DFT results

Q: What does SevenNet-l3i5 (machine-learned potential) give for Ag2Na3F5 [R-3m]?
A: The softest optical mode frequency at q = 0 (negative if unstable) is 28.33 1/cm.

Task: estimate the DFT (LDA) result for ZnO [R-3m] (using the NiO cell parameters).
Answer: calculated band gap Eg 1.45 eV
As measured, unstrained ZnO (phase not stated) has a band gap of 3.37 eV (intrinsic ZnO).

Q: What does DFT-PBEsol give for Nb [Im-3m]?
A: The near-Fermi-level density of states (DOS, window half-width ≈ 0.2 eV) is 1.465 states/eV per atom and the ⟨vF⟩ is 5.763 10⁵ m/s.

Task: estimate the DFT-PBEsol result for SnHg2Se2Te [Imm2].
Answer: near-Fermi-level density of states (DOS, window half-width ≈ 0.2 eV) 0.303 states/eV per atom

Task: estimate the DFT-r2SCAN result for Ru2AsTe [Pmm2].
Answer: enthalpy of formation 0.08 eV atom⁻¹

Q: What does rev-vdW-DF2 give for CdI2-type FeBr2?
A: The crystallographic density Dx is 4.930 g/cm3, the mean distance to the closest neighbouring atom is 2.602 angstrom, the a is 3.674 angstrom, the length of lattice vector c is 6.214 angstrom and the mean Fe-site bond distance (CN = 6) is 2.602 angstrom.
As measured, FeBr2 (P-3m1) has a density of 4.64 g/cm³ (298 K) and a = 3.75 Å (CdI2 type).

Task: estimate the DFT-PBE result for InAlSb2 [P-4m2] (at 2 GPa).
Answer: mean atomic volume 32.0 Å3/atom

Q: What does SevenNet-0 (machine-learned potential) give for Zr3CN2 [P-3m1]?
A: The shear modulus (VRH average) is 114.4 GPa, the Young's modulus (Voigt–Reuss–Hill average) is 295.5 GPa, the single-crystal elastic constant C11 is 381.8 GPa, the single-crystal elastic constant C12 is 154.4 GPa, the single-crystal elastic constant C13 is 170.5 GPa and the single-crystal elastic constant C33 is 378.2 GPa.